Relaxed structures from a DFT study of the reaction O-SiHMe2* + NH3 → O-SiMe2(NH2)* + H2 (co-reactant's ligand exchange; following O-H* + SiH2Me2 → O-SiHMe2* + H2; the grafted Si is bonded to one O of the surface) on α-cristobalite SiO2(101) with 4.9 single silanols per nm²

They can include metastable forms, forms that only their symmetry keeps from distorting, and reference structures, such as a clean host or a free molecule. Many lattices were held, and may come from another functional. Learned potentials proposed many of the starting structures, and made any amorphous part.

A slab (2 C, 25 H, 1 N, 64 O and 33 Si atoms), relaxed in r2SCAN+rVV10 with the first 40 atoms held:
125
Lattice="12.8567 0 0 -2.0524 12.6918 0 0 0 25" pbc="T T F"
H 7.08 2.814 6
H 3.353 5.987 6
H -0.375 9.16 6
H 8.755 12.333 6
H 1.73 0.184 6.474
H 10.859 3.357 6.474
H 7.132 6.53 6.474
H 3.405 9.703 6.474
O 5.86 1.102 7.332
O 2.133 4.275 7.332
O 11.262 7.448 7.332
O 7.535 10.621 7.332
Si 6.589 2.542 7.355
Si 2.862 5.715 7.355
Si -0.866 8.888 7.355
Si 8.264 12.061 7.355
Si 2.254 0.294 7.843
O 9.266 0.518 7.774
Si 11.383 3.467 7.843
O 5.539 3.691 7.774
Si 7.656 6.64 7.843
O 1.812 6.864 7.774
Si 3.929 9.813 7.843
O 10.942 10.037 7.774
O 0 2.816 7.898
O 9.129 5.989 7.898
O 5.402 9.162 7.898
O 1.675 12.335 7.898
Si 5.232 0.017 8.345
O 2.383 1.84 8.29
Si 1.505 3.19 8.345
O 11.512 5.013 8.29
Si 10.634 6.363 8.345
O 7.785 8.186 8.29
Si 6.907 9.536 8.345
O 4.058 11.358 8.29
O 7.806 2.577 8.414
O 4.078 5.75 8.414
O 0.351 8.923 8.414
O 9.48 12.096 8.414
Si 10.775 11.238 8.848
Si 9.11 1.72 8.855
O 10.408 2.68 8.865
Si 5.378 4.893 8.857
O 6.681 5.849 8.864
Si 1.65 8.065 8.852
O 2.953 9.022 8.867
O -0.772 12.186 8.869
O 5.222 0.613 9.849
O 1.531 3.848 9.813
O 10.673 7.017 9.817
O 6.935 10.183 9.821
O 1.457 7.483 10.348
O 10.521 10.658 10.332
O 8.954 1.154 10.361
O 5.198 4.332 10.362
O 0.149 2.136 11.236
O 9.216 5.339 11.203
O 5.457 8.533 11.223
Si 4.604 0.438 11.333
Si 0.884 3.581 11.259
Si 9.997 6.757 11.251
Si 6.264 9.938 11.262
O 1.745 11.726 11.418
O -0.177 4.759 11.59
O 8.969 7.955 11.586
O 5.261 11.154 11.607
O 3.624 1.676 11.655
Si 11.049 10.833 11.849
Si 9.447 1.378 11.892
Si 5.68 4.556 11.895
Si 1.931 7.682 11.883
O -0.346 10.168 11.979
O 7.154 3.944 12.136
O 3.409 7.083 12.125
O 10.922 0.781 12.156
O 9.541 2.946 12.269
O 5.809 6.129 12.258
O 2.032 9.242 12.288
O -1.644 12.387 12.254
O 5.814 0.464 12.412
Si 12.485 1.106 12.385
O 2.046 3.658 12.372
Si 8.702 4.32 12.362
O 11.153 6.769 12.385
Si 4.949 7.49 12.361
O 7.422 9.934 12.392
Si 1.154 10.597 12.411
Si -0.392 5.887 12.733
Si 8.741 9.067 12.743
O 8.399 0.594 12.839
Si 3.356 2.801 12.805
O 0.887 6.876 12.828
O 10.013 10.064 12.832
Si 5.082 12.285 12.755
O 4.638 3.799 12.867
O -0.092 1.776 13.842
O 8.937 5.038 13.812
O 5.142 8.196 13.823
O 1.208 11.134 13.93
H 0.837 1.775 14.135
H 9.847 4.993 14.143
O 2.973 2.153 14.222
O -0.748 5.179 14.159
H 6.047 8.191 14.169
O 8.408 8.33 14.157
H 4.838 10.617 14.221
O 4.871 11.582 14.208
H -0.346 4.321 14.338
H 8.718 7.42 14.26
H -0.243 8.437 14.636
H 3.682 1.645 14.757
H 5.278 0.126 15.109
H -1.393 9.715 15.05
H 2.854 8.882 15.284
C -0.455 9.24 15.348
Si 0.949 10.45 15.419
N 4.823 0.873 15.63
H 5.559 1.492 15.954
C 2.521 9.645 15.995
H 3.33 10.372 16.108
H -0.606 8.78 16.33
H 0.602 11.579 16.324
H 4.401 0.451 16.45
H 2.376 9.156 16.963

A slab (2 C, 25 H, 1 N, 64 O and 33 Si atoms), relaxed in r2SCAN+rVV10 with the first 40 atoms held:
125
Lattice="12.8567 0 0 -2.0524 12.6918 0 0 0 25" pbc="T T F"
H 7.08 2.814 6
H 3.353 5.987 6
H -0.375 9.16 6
H 8.755 12.333 6
H 1.73 0.184 6.474
H 10.859 3.357 6.474
H 7.132 6.53 6.474
H 3.405 9.703 6.474
O 5.86 1.102 7.332
O 2.133 4.275 7.332
O 11.262 7.448 7.332
O 7.535 10.621 7.332
Si 6.589 2.542 7.355
Si 2.862 5.715 7.355
Si -0.866 8.888 7.355
Si 8.264 12.061 7.355
Si 2.254 0.294 7.843
O 9.266 0.518 7.774
Si 11.383 3.467 7.843
O 5.539 3.691 7.774
Si 7.656 6.64 7.843
O 1.812 6.864 7.774
Si 3.929 9.813 7.843
O 10.942 10.037 7.774
O 0 2.816 7.898
O 9.129 5.989 7.898
O 5.402 9.162 7.898
O 1.675 12.335 7.898
Si 5.232 0.017 8.345
O 2.383 1.84 8.29
Si 1.505 3.19 8.345
O 11.512 5.013 8.29
Si 10.634 6.363 8.345
O 7.785 8.186 8.29
Si 6.907 9.536 8.345
O 4.058 11.358 8.29
O 7.806 2.577 8.414
O 4.078 5.75 8.414
O 0.351 8.923 8.414
O 9.48 12.096 8.414
Si 10.774 11.237 8.848
Si 9.109 1.72 8.854
O 10.409 2.679 8.866
Si 5.379 4.893 8.856
O 6.681 5.848 8.866
Si 1.651 8.066 8.854
O 2.954 9.02 8.867
O -0.774 12.186 8.87
O 5.244 0.639 9.838
O 1.528 3.833 9.823
O 10.674 7.01 9.82
O 6.935 10.176 9.825
O 10.505 10.649 10.327
O 8.944 1.15 10.357
O 5.195 4.331 10.361
O 1.462 7.494 10.356
O 0.134 2.121 11.243
O 9.226 5.312 11.203
O 5.487 8.496 11.227
Si 4.601 0.394 11.3
Si 0.882 3.559 11.272
Si 9.998 6.735 11.25
Si 6.274 9.913 11.267
O 1.758 11.669 11.271
O -0.163 4.745 11.619
O 8.96 7.924 11.588
O 5.258 11.113 11.624
O 3.596 1.604 11.664
Si 11.043 10.812 11.842
Si 9.431 1.357 11.891
Si 5.674 4.53 11.899
Si 1.933 7.69 11.894
O -0.345 10.154 11.946
O 10.903 0.749 12.148
O 7.153 3.927 12.134
O 3.411 7.091 12.135
O 9.535 2.922 12.282
O 5.789 6.095 12.295
O 2.032 9.248 12.309
Si 1.156 10.606 12.337
O -1.658 12.366 12.251
O 5.78 0.4 12.411
Si 12.464 1.08 12.38
O 2.046 3.605 12.389
Si 8.702 4.299 12.363
O 11.152 6.754 12.385
Si 4.955 7.474 12.376
O 7.436 9.919 12.395
Si -0.386 5.889 12.746
Si 8.747 9.038 12.745
O 8.372 0.575 12.827
Si 3.359 2.743 12.801
O 0.89 6.879 12.833
O 10.029 10.024 12.832
Si 5.065 12.251 12.762
O 4.638 3.739 12.851
O -0.128 1.738 13.846
O 8.934 5.024 13.81
O 5.166 8.196 13.829
O 1.203 11.291 13.78
H 0.805 1.798 14.113
H 9.845 4.978 14.141
O 2.978 2.107 14.232
O -0.753 5.206 14.18
H 8.684 7.369 14.228
H 6.074 8.176 14.164
O 8.414 8.294 14.156
O 4.855 11.564 14.223
H 4.932 10.602 14.259
H -0.277 4.406 14.432
H 3.545 1.418 14.697
H 5.28 0.057 15.323
Si 1.305 11.42 15.406
N 4.317 0.172 15.633
H 3.054 9.679 15.617
H -0.837 12.618 15.678
H 1.459 3.464 15.873
H 1.443 9.005 15.86
H -1.037 10.88 15.9
C 2.078 9.871 16.072
C -0.377 11.726 16.112
H 0.866 3.611 16.303
H 4.334 0.543 16.577
H 2.216 9.922 17.156
H -0.347 11.854 17.199

A slab (2 C, 25 H, 1 N, 64 O and 33 Si atoms), relaxed in r2SCAN+rVV10 with the first 40 atoms held:
125
Lattice="12.8567 0 0 -2.0524 12.6918 0 0 0 25" pbc="T T F"
H 7.08 2.814 6
H 3.353 5.987 6
H -0.375 9.16 6
H 8.755 12.333 6
H 1.73 0.184 6.474
H 10.859 3.357 6.474
H 7.132 6.53 6.474
H 3.405 9.703 6.474
O 5.86 1.102 7.332
O 2.133 4.275 7.332
O 11.262 7.448 7.332
O 7.535 10.621 7.332
Si 6.589 2.542 7.355
Si 2.862 5.715 7.355
Si -0.866 8.888 7.355
Si 8.264 12.061 7.355
Si 2.254 0.294 7.843
O 9.266 0.518 7.774
Si 11.383 3.467 7.843
O 5.539 3.691 7.774
Si 7.656 6.64 7.843
O 1.812 6.864 7.774
Si 3.929 9.813 7.843
O 10.942 10.037 7.774
O 0 2.816 7.898
O 9.129 5.989 7.898
O 5.402 9.162 7.898
O 1.675 12.335 7.898
Si 5.232 0.017 8.345
O 2.383 1.84 8.29
Si 1.505 3.19 8.345
O 11.512 5.013 8.29
Si 10.634 6.363 8.345
O 7.785 8.186 8.29
Si 6.907 9.536 8.345
O 4.058 11.358 8.29
O 7.806 2.577 8.414
O 4.078 5.75 8.414
O 0.351 8.923 8.414
O 9.48 12.096 8.414
Si 10.775 11.238 8.848
Si 9.109 1.72 8.854
O 10.409 2.678 8.865
Si 5.379 4.893 8.856
O 6.681 5.849 8.865
Si 1.65 8.065 8.853
O 2.954 9.021 8.867
O -0.772 12.186 8.869
O 5.229 0.618 9.847
O 1.533 3.845 9.815
O 10.675 7.012 9.819
O 6.939 10.18 9.822
O 1.452 7.487 10.349
O 10.515 10.663 10.334
O 8.944 1.153 10.36
O 5.198 4.333 10.362
O 0.149 2.12 11.223
O 9.22 5.328 11.207
O 5.472 8.516 11.219
Si 4.607 0.42 11.327
Si 0.882 3.567 11.258
Si 10.001 6.746 11.253
Si 6.271 9.926 11.262
O 1.757 11.702 11.38
O -0.182 4.74 11.594
O 8.972 7.942 11.588
O 5.261 11.136 11.606
O 3.618 1.651 11.658
Si 9.436 1.368 11.891
Si 5.676 4.548 11.897
Si 1.928 7.678 11.885
Si 11.045 10.828 11.851
O -0.346 10.169 11.975
O 10.913 0.771 12.143
O 7.151 3.937 12.141
O 3.41 7.083 12.112
O 9.533 2.933 12.278
O 5.801 6.117 12.275
O 2.024 9.235 12.302
O -1.654 12.381 12.272
O 5.81 0.441 12.413
Si 12.473 1.101 12.375
O 2.041 3.633 12.375
Si 8.7 4.311 12.365
O 11.156 6.758 12.387
Si 4.947 7.485 12.362
O 7.43 9.925 12.392
Si 1.157 10.598 12.398
Si -0.389 5.872 12.736
Si 8.744 9.053 12.746
O 8.392 0.579 12.838
Si 3.354 2.78 12.804
O 0.894 6.854 12.823
O 10.021 10.048 12.838
Si 5.078 12.261 12.759
O 4.636 3.779 12.863
O -0.119 1.79 13.829
O 8.933 5.031 13.815
O 5.134 8.203 13.818
O 1.212 11.188 13.894
H 0.804 1.779 14.136
H 9.843 4.991 14.147
O 2.985 2.134 14.228
O -0.746 5.159 14.159
H 8.693 7.388 14.238
H 6.036 8.196 14.171
O 8.419 8.311 14.159
H 4.821 10.593 14.226
O 4.876 11.557 14.21
H -0.372 4.282 14.313
H -1.031 9.107 14.692
H 3.713 1.643 14.75
H 0.531 8.331 14.997
H 5.278 0.078 15.15
C -0.156 9.105 15.35
H -1.422 12.128 15.311
Si 0.642 10.78 15.397
H 5.745 1.59 15.523
N 4.956 0.951 15.565
H 1.971 0.383 15.969
C -0.545 12.085 15.966
H 1.834 10.759 16.29
H -0.495 8.818 16.35
H 4.783 0.765 16.547
H -0.9 11.87 16.98

A slab (2 C, 25 H, 1 N, 64 O and 33 Si atoms), relaxed in r2SCAN+rVV10 with the first 40 atoms held:
125
Lattice="12.8567 0 0 -2.0524 12.6918 0 0 0 25" pbc="T T F"
H 7.08 2.814 6
H 3.353 5.987 6
H -0.375 9.16 6
H 8.755 12.333 6
H 1.73 0.184 6.474
H 10.859 3.357 6.474
H 7.132 6.53 6.474
H 3.405 9.703 6.474
O 5.86 1.102 7.332
O 2.133 4.275 7.332
O 11.262 7.448 7.332
O 7.535 10.621 7.332
Si 6.589 2.542 7.355
Si 2.862 5.715 7.355
Si -0.866 8.888 7.355
Si 8.264 12.061 7.355
Si 2.254 0.294 7.843
O 9.266 0.518 7.774
Si 11.383 3.467 7.843
O 5.539 3.691 7.774
Si 7.656 6.64 7.843
O 1.812 6.864 7.774
Si 3.929 9.813 7.843
O 10.942 10.037 7.774
O 0 2.816 7.898
O 9.129 5.989 7.898
O 5.402 9.162 7.898
O 1.675 12.335 7.898
Si 5.232 0.017 8.345
O 2.383 1.84 8.29
Si 1.505 3.19 8.345
O 11.512 5.013 8.29
Si 10.634 6.363 8.345
O 7.785 8.186 8.29
Si 6.907 9.536 8.345
O 4.058 11.358 8.29
O 7.806 2.577 8.414
O 4.078 5.75 8.414
O 0.351 8.923 8.414
O 9.48 12.096 8.414
Si 9.101 1.72 8.846
O 10.411 2.667 8.868
Si 5.382 4.894 8.853
O 6.682 5.851 8.865
Si 1.65 8.065 8.858
O 2.955 9.019 8.867
Si 10.775 11.24 8.852
O -0.771 12.187 8.869
O 5.255 0.622 9.845
O 1.541 3.805 9.837
O 10.684 7.007 9.82
O 6.948 10.177 9.822
O 8.842 1.16 10.334
O 10.527 10.685 10.348
O 5.222 4.323 10.357
O 1.456 7.499 10.362
O 9.3 5.258 11.2
O 5.501 8.48 11.202
Si 4.652 0.36 11.318
O 0.171 2.096 11.291
Si 0.924 3.532 11.3
Si 10.041 6.699 11.261
Si 6.29 9.896 11.262
O 1.797 11.645 11.314
O 8.981 7.864 11.615
O 5.27 11.089 11.622
O 3.635 1.563 11.686
O -0.12 4.711 11.655
Si 9.414 1.308 11.837
O 10.884 0.649 11.896
Si 5.731 4.531 11.883
Si 1.943 7.665 11.899
Si 11.047 10.818 11.873
O -0.331 10.182 11.977
O 7.206 3.919 12.119
O 3.431 7.071 12.1
O 9.58 2.858 12.283
O 5.831 6.095 12.278
O 2.027 9.217 12.349
O 5.827 0.37 12.427
Si 12.383 1.046 12.351
O 2.106 3.571 12.404
Si 8.763 4.253 12.361
O 11.199 6.718 12.384
Si 4.973 7.46 12.351
O 7.453 9.877 12.384
Si 1.179 10.595 12.378
O -1.688 12.358 12.366
O 8.413 0.532 12.833
Si 3.439 2.731 12.787
O 4.69 3.75 12.838
Si -0.353 5.846 12.798
Si 8.759 8.999 12.751
O 10.038 9.988 12.831
Si 5.104 12.206 12.79
O 0.933 6.836 12.855
O 12.439 1.681 13.848
O 9.004 4.967 13.81
O 5.149 8.179 13.809
O 1.251 11.271 13.844
H 12.085 2.574 13.942
H 9.921 4.964 14.13
O -0.724 5.162 14.209
H 6.051 8.19 14.161
O 8.421 8.283 14.174
H 4.831 10.542 14.239
O 4.967 11.497 14.237
O 3.228 2.111 14.276
H 8.718 7.37 14.278
H 3.211 1.151 14.357
H -0.039 4.646 14.775
H -0.092 8.579 14.775
H -1.308 9.849 14.971
H 1.624 3.192 15.176
H 2.923 9.185 15.443
C -0.375 9.451 15.377
Si 0.988 10.711 15.39
N 0.919 3.714 15.697
C 2.56 10.006 16.072
H 3.344 10.765 16.127
H 0.373 3.018 16.195
H 0.586 11.919 16.161
H 1.41 4.26 16.398
H -0.576 9.097 16.393
H 2.4 9.608 17.078

A slab (2 C, 25 H, 1 N, 64 O and 33 Si atoms), relaxed in r2SCAN+rVV10 with the first 40 atoms held:
125
Lattice="12.8567 0 0 -2.0524 12.6918 0 0 0 25" pbc="T T F"
H 7.08 2.814 6
H 3.353 5.987 6
H -0.375 9.16 6
H 8.755 12.333 6
H 1.73 0.184 6.474
H 10.859 3.357 6.474
H 7.132 6.53 6.474
H 3.405 9.703 6.474
O 5.86 1.102 7.332
O 2.133 4.275 7.332
O 11.262 7.448 7.332
O 7.535 10.621 7.332
Si 6.589 2.542 7.355
Si 2.862 5.715 7.355
Si -0.866 8.888 7.355
Si 8.264 12.061 7.355
Si 2.254 0.294 7.843
O 9.266 0.518 7.774
Si 11.383 3.467 7.843
O 5.539 3.691 7.774
Si 7.656 6.64 7.843
O 1.812 6.864 7.774
Si 3.929 9.813 7.843
O 10.942 10.037 7.774
O 0 2.816 7.898
O 9.129 5.989 7.898
O 5.402 9.162 7.898
O 1.675 12.335 7.898
Si 5.232 0.017 8.345
O 2.383 1.84 8.29
Si 1.505 3.19 8.345
O 11.512 5.013 8.29
Si 10.634 6.363 8.345
O 7.785 8.186 8.29
Si 6.907 9.536 8.345
O 4.058 11.358 8.29
O 7.806 2.577 8.414
O 4.078 5.75 8.414
O 0.351 8.923 8.414
O 9.48 12.096 8.414
Si 9.102 1.72 8.845
Si 10.774 11.238 8.848
O 10.411 2.669 8.868
Si 5.381 4.893 8.854
O 6.682 5.851 8.864
Si 1.65 8.065 8.855
O 2.955 9.019 8.868
O -0.773 12.187 8.87
O 5.243 0.625 9.845
O 1.553 3.812 9.832
O 10.691 7.015 9.818
O 6.949 10.177 9.824
O 8.862 1.149 10.334
O 10.519 10.661 10.336
O 5.217 4.328 10.359
O 1.453 7.492 10.355
O 9.304 5.283 11.202
O 5.51 8.494 11.221
Si 4.647 0.388 11.33
O 0.201 2.109 11.303
Si 0.948 3.543 11.299
Si 10.05 6.718 11.26
Si 6.297 9.908 11.269
O 1.791 11.67 11.332
O -0.104 4.727 11.632
O 9.001 7.892 11.618
O 5.285 11.107 11.631
O 3.646 1.601 11.702
Si 9.446 1.323 11.829
Si 11.065 10.818 11.848
O 10.912 0.657 11.917
Si 5.736 4.536 11.882
Si 1.956 7.672 11.885
O -0.325 10.159 11.948
O 7.215 3.924 12.096
O 3.438 7.065 12.078
O 9.592 2.876 12.252
Si 8.767 4.262 12.349
O 5.845 6.104 12.269
O 2.05 9.227 12.314
O -1.655 12.36 12.305
O 5.848 0.388 12.415
Si 12.42 1.06 12.357
O 2.117 3.594 12.41
O 11.213 6.744 12.384
Si 4.974 7.46 12.354
O 7.468 9.899 12.388
Si 1.179 10.591 12.369
O 8.451 0.547 12.841
Si 3.45 2.76 12.826
Si -0.337 5.864 12.758
O 0.938 6.856 12.848
Si 8.775 9.022 12.752
O 10.046 10.028 12.843
Si 5.123 12.237 12.786
O 4.715 3.763 12.856
O 12.484 1.723 13.834
O 8.997 4.965 13.804
O 5.12 8.165 13.819
O 1.229 11.23 13.842
H 9.908 4.932 14.137
O -0.705 5.159 14.182
H 6.014 8.188 14.188
O 8.456 8.321 14.187
O 3.308 2.163 14.32
H -0.331 4.283 14.342
H 8.742 7.405 14.296
H 4.73 10.645 14.298
O 5.048 11.554 14.254
H 11.949 1.152 14.464
H 2.564 1.579 14.497
H 9.239 11.661 14.708
H 7.911 12.6 14.703
H -1.189 9.541 14.892
H 0.218 8.472 14.955
N 8.857 12.531 15.073
C -0.255 9.341 15.426
Si 0.894 10.802 15.406
H 2.969 9.55 15.831
H 0.232 11.988 16.014
H 8.772 12.412 16.077
H 3.181 11.275 16.195
C 2.49 10.432 16.272
H -0.509 9.062 16.453
H 2.324 10.222 17.332

A slab (2 C, 25 H, 1 N, 64 O and 33 Si atoms), relaxed in r2SCAN+rVV10 with the first 40 atoms held:
125
Lattice="12.8567 0 0 -2.0524 12.6918 0 0 0 25" pbc="T T F"
H 7.08 2.814 6
H 3.353 5.987 6
H -0.375 9.16 6
H 8.755 12.333 6
H 1.73 0.184 6.474
H 10.859 3.357 6.474
H 7.132 6.53 6.474
H 3.405 9.703 6.474
O 5.86 1.102 7.332
O 2.133 4.275 7.332
O 11.262 7.448 7.332
O 7.535 10.621 7.332
Si 6.589 2.542 7.355
Si 2.862 5.715 7.355
Si -0.866 8.888 7.355
Si 8.264 12.061 7.355
Si 2.254 0.294 7.843
O 9.266 0.518 7.774
Si 11.383 3.467 7.843
O 5.539 3.691 7.774
Si 7.656 6.64 7.843
O 1.812 6.864 7.774
Si 3.929 9.813 7.843
O 10.942 10.037 7.774
O 0 2.816 7.898
O 9.129 5.989 7.898
O 5.402 9.162 7.898
O 1.675 12.335 7.898
Si 5.232 0.017 8.345
O 2.383 1.84 8.29
Si 1.505 3.19 8.345
O 11.512 5.013 8.29
Si 10.634 6.363 8.345
O 7.785 8.186 8.29
Si 6.907 9.536 8.345
O 4.058 11.358 8.29
O 7.806 2.577 8.414
O 4.078 5.75 8.414
O 0.351 8.923 8.414
O 9.48 12.096 8.414
Si 10.775 11.238 8.847
Si 9.11 1.72 8.854
O 10.408 2.679 8.865
Si 5.379 4.893 8.857
O 6.681 5.849 8.865
Si 1.651 8.065 8.852
O 2.953 9.021 8.868
O -0.772 12.187 8.869
O 5.227 0.619 9.846
O 1.531 3.847 9.814
O 10.67 7.013 9.82
O 6.933 10.182 9.822
O 1.454 7.485 10.349
O 10.522 10.657 10.332
O 8.954 1.149 10.358
O 5.199 4.331 10.362
O 0.14 2.138 11.236
O 9.206 5.342 11.213
O 5.461 8.526 11.225
Si 4.602 0.434 11.326
Si 0.88 3.58 11.259
Si 9.993 6.757 11.254
Si 6.262 9.935 11.263
O 1.746 11.72 11.389
O -0.177 4.762 11.59
O 8.97 7.959 11.589
O 5.254 11.147 11.609
O 3.616 1.668 11.651
Si 11.049 10.836 11.849
Si 9.444 1.374 11.889
Si 5.675 4.55 11.898
Si 1.928 7.684 11.884
O -0.345 10.171 11.985
O 7.149 3.939 12.147
O 3.405 7.083 12.124
O 10.917 0.776 12.159
O 9.538 2.943 12.261
O 5.801 6.122 12.266
O 2.032 9.244 12.288
O -1.644 12.39 12.251
O 5.807 0.456 12.41
Si 12.48 1.106 12.385
O 2.041 3.651 12.374
Si 8.698 4.315 12.367
O 11.148 6.767 12.389
Si 4.945 7.486 12.364
O 7.421 9.937 12.392
Si 1.158 10.603 12.4
Si -0.393 5.888 12.734
Si 8.74 9.071 12.744
O 8.392 0.593 12.834
Si 3.35 2.791 12.804
O 0.884 6.88 12.829
O 10.013 10.068 12.833
Si 5.077 12.281 12.755
O 4.633 3.789 12.866
O -0.097 1.774 13.843
O 8.938 5.019 13.822
O 5.134 8.195 13.825
O 1.229 11.166 13.907
H 0.831 1.766 14.138
H 9.85 4.977 14.149
O 2.971 2.138 14.22
O -0.747 5.177 14.158
H 6.04 8.202 14.168
O 8.407 8.338 14.16
H 4.811 10.624 14.233
O 4.875 11.588 14.214
H -0.336 4.323 14.339
H 8.728 7.434 14.272
H 3.693 1.649 14.754
H -0.133 8.435 14.762
H -1.341 9.715 14.961
H 5.351 0.182 15.129
H 2.892 9.021 15.396
C -0.418 9.298 15.372
Si 0.952 10.549 15.421
N 4.889 0.946 15.619
H 5.611 1.62 15.855
C 2.526 9.805 16.068
H 3.318 10.551 16.175
H 0.56 11.71 16.264
H -0.634 8.934 16.382
H 4.531 0.571 16.491
H 2.362 9.35 17.05

A slab (2 C, 23 H, 1 N, 64 O and 33 Si atoms), relaxed in r2SCAN+rVV10 with the first 40 atoms held:
123
Lattice="12.8567 0 0 -2.0524 12.6918 0 0 0 25" pbc="T T F"
H 7.08 2.814 6
H 3.353 5.987 6
H -0.375 9.16 6
H 8.755 12.333 6
H 1.73 0.184 6.474
H 10.859 3.357 6.474
H 7.132 6.53 6.474
H 3.405 9.703 6.474
O 5.86 1.102 7.332
O 2.133 4.275 7.332
O 11.262 7.448 7.332
O 7.535 10.621 7.332
Si 6.589 2.542 7.355
Si 2.862 5.715 7.355
Si -0.866 8.888 7.355
Si 8.264 12.061 7.355
Si 2.254 0.294 7.843
O 9.266 0.518 7.774
Si 11.383 3.467 7.843
O 5.539 3.691 7.774
Si 7.656 6.64 7.843
O 1.812 6.864 7.774
Si 3.929 9.813 7.843
O 10.942 10.037 7.774
O 0 2.816 7.898
O 9.129 5.989 7.898
O 5.402 9.162 7.898
O 1.675 12.335 7.898
Si 5.232 0.017 8.345
O 2.383 1.84 8.29
Si 1.505 3.19 8.345
O 11.512 5.013 8.29
Si 10.634 6.363 8.345
O 7.785 8.186 8.29
Si 6.907 9.536 8.345
O 4.058 11.358 8.29
O 7.806 2.577 8.414
O 4.078 5.75 8.414
O 0.351 8.923 8.414
O 9.48 12.096 8.414
Si 10.774 11.238 8.848
Si 9.109 1.72 8.854
O 10.409 2.678 8.865
Si 5.378 4.892 8.856
O 6.681 5.848 8.865
Si 1.651 8.065 8.854
O 2.955 9.02 8.867
O -0.773 12.185 8.869
O 5.244 0.64 9.838
O 1.534 3.837 9.819
O 10.675 7.01 9.82
O 6.933 10.175 9.825
O 10.503 10.661 10.332
O 8.949 1.151 10.358
O 5.188 4.33 10.361
O 1.457 7.492 10.355
O 0.141 2.113 11.228
O 9.219 5.317 11.199
O 5.487 8.494 11.23
Si 4.602 0.39 11.299
Si 0.884 3.555 11.263
Si 9.999 6.736 11.251
Si 6.274 9.911 11.268
O 1.764 11.662 11.263
O -0.167 4.736 11.605
O 8.966 7.929 11.59
O 5.257 11.111 11.625
O 3.593 1.596 11.667
Si 11.041 10.819 11.847
Si 9.43 1.363 11.893
Si 5.668 4.526 11.898
Si 1.925 7.684 11.894
O -0.347 10.162 11.943
O 7.149 3.926 12.126
O 3.406 7.089 12.13
O 10.905 0.764 12.16
O 9.531 2.928 12.283
O 5.78 6.09 12.296
O 2.023 9.241 12.311
Si 1.156 10.606 12.333
O -1.661 12.371 12.269
O 5.78 0.397 12.411
Si 12.468 1.091 12.38
O 2.047 3.606 12.38
Si 8.694 4.305 12.359
O 11.153 6.744 12.386
Si 4.949 7.472 12.376
O 7.438 9.921 12.393
Si -0.388 5.871 12.741
Si 8.748 9.041 12.748
O 8.372 0.577 12.826
Si 3.353 2.738 12.801
O 0.885 6.866 12.831
O 10.028 10.029 12.837
Si 5.066 12.25 12.763
O 4.638 3.729 12.853
O -0.109 1.779 13.834
O 8.919 5.033 13.806
O 5.154 8.193 13.829
O 1.21 11.295 13.774
H 0.827 1.82 14.097
O 2.957 2.104 14.229
H 9.824 4.983 14.15
O -0.742 5.16 14.165
H 8.687 7.376 14.238
H 6.06 8.168 14.173
O 8.409 8.299 14.158
O 4.862 11.564 14.224
H -0.375 4.281 14.319
H 4.921 10.601 14.256
H 3.525 1.422 14.699
H 5.268 0.048 15.322
Si 1.289 11.42 15.402
N 4.307 0.164 15.64
H 3.029 9.677 15.641
H -0.846 12.636 15.66
H 1.415 8.997 15.843
H -1.064 10.895 15.855
C 2.043 9.864 16.076
C -0.4 11.733 16.088
H 4.332 0.528 16.586
H 2.159 9.906 17.164
H -0.386 11.845 17.176
